Ru2PS2Br (space group P21), +0.75% (001) biaxial strain by DFT-LDA (remark: doubtful: the average over energy may be far from the value at the Fermi level itself, and can even change the other way) => average DOS within approximately ±0.4 eV of the Fermi level 0.212 states/eV per atom